{"formula": "Ag2SiF6", "sg": "C2/m, monoclinic", "xc": "DFT (r2SCAN)", "zz component of the Ag electric-field-gradient tensor in its principal axis system [×10²¹ V/m²]": 3.62, "ηQ(Ag)": 0.97, "zz component of the Si electric-field-gradient tensor in its principal axis system [×10²¹ V/m²]": 0.092, "ηQ(Si)": 0.96}
{"formula": "Ba2SrZn6", "sg": "P6/mmm, hexagonal", "xc": "DFT (r2SCAN)", "unscreened Drude plasma frequency ħω_p [eV]": 4.46, "lowest bulk plasmon energy [eV]": 9.79, "LSPR quality factor −ε′/ε″ (λ = 633 nm)": 1.3, "opaque-surface solar absorptance α_sol [%]": 31, "visible light transmittance of a 10 nm film [%]": 49, "spectral extent of optical hyperbolicity [eV]": 0.00}
{"formula": "Cu5MnF12", "sg": "C2/m, monoclinic", "xc": "r2SCAN+U shifted to the HSE06 gap", "long-wavelength refractive index": 1.77, "electronic contribution to the dielectric constant": 3.13, "index of refraction at 589 nm": 1.99, "birefringence in the long-wavelength limit": 0.120, "birefringence (λ = 589 nm)": 0.129, "lowest photon energy with direct absorption coefficient α_dir ≥ 1 μm⁻¹ [eV]": 2.37}
{"formula": "CuSO4·5H2O", "sg": "P-1, triclinic", "xc": "r2SCAN+U+rVV10", "magnetization [T]": 0.067}
{"formula": "C3H10ClN3S", "sg": "P-1, triclinic", "xc": "r2SCAN + spin-orbit coupling", "spin splitting ΔEVB [meV]": 0.00, "valence-band spin-splitting constant [eV Å]": 0.00, "conduction-band spin splitting Δc [meV]": 0.00, "coefficient α of the linear-in-k spin splitting in the conduction band [eV Å]": 0.00}
{"formula": "La2Pd5Zn3", "sg": "Ibam", "xc": "DFT (r2SCAN)", "La 5d electron count per atom (filled states)": 2.2, "normalized first moment of the occupied La 5d projected density of states about EF [eV]": -2.77, "La 4f electron count per atom (filled states)": 0.2, "normalized first moment of the occupied La 4f projected density of states about EF [eV]": -2.33, "Pd 4d electron count per atom (filled states)": 9.4, "normalized first moment of the occupied Pd 4d projected density of states about EF [eV]": -3.17}
{"formula": "Ta5Nb2Fe", "sg": "Pbam, orthorhombic", "xc": "DFT (r2SCAN)", "Nb local moment [Bohr magnetons]": -0.20, "Fe local moment [Bohr magnetons]": 1.85}
{"formula": "CrNiPt2", "sg": "P4/mmm", "xc": "DFT (r2SCAN)", "real part ε1 of the complex permittivity for 633 nm light": 1.8, "Im(ε) at 633 nm": 22}
{"formula": "NiPt2Al4", "sg": "R-3m", "xc": "DFT (r2SCAN)", "compression modulus [GPa]": 167}
{"formula": "antifluorite Ca2Sn", "case": "tin-119 Mössbauer spectra", "xc": "DFT (r2SCAN)", "Sn isomer shift relative to CaSnO3 or SnO2 [mm/s]": 1.74, "Sn quadrupole splitting [mm/s]": 0.00}
{"formula": "NiRhIr6", "sg": "P4/mmm, tetragonal", "xc": "DFT (r2SCAN)", "maximum integrated spin magnetization within an atomic sphere [Bohr magnetons]": 0.87}
{"formula": "La2Co3", "sg": "Immm, orthorhombic", "xc": "DFT (r2SCAN)", "mean Bader charge on lanthanum atoms [e]": 1.09, "mean Bader charge on cobalt atoms [e]": -0.73}
{"formula": "Rh3Ir2Pd", "sg": "P4/mmm, tetragonal", "xc": "DFT (r2SCAN)", "Fermi-level DOS including spin-orbit effects [per eV per atom]": 1.21}
{"formula": "BaAlSi5O2N7", "sg": "P1, triclinic", "xc": "DFT (r2SCAN)", "hole effective mass at 14° from [01−1] [m₀]": 1.3, "hole effective mass at 8° from [1−1−1] [m₀]": 1.6, "hole eff. mass (13° from a) [m₀]": 4.4}
{"formula": "AgCrF6", "sg": "P-1", "xc": "r2SCAN+U+rVV10", "average Bader volume of Ag [Å^3]": 14.8, "average Bader volume of Cr [Å^3]": 6.3, "average Bader volume of F [Å^3]": 13.0}
{"formula": "Ca2AlNbO6", "sg": "I4/m, tetragonal", "xc": "DFT (r2SCAN)", "theoretical direct gap Eg^dir [eV]": 3.88}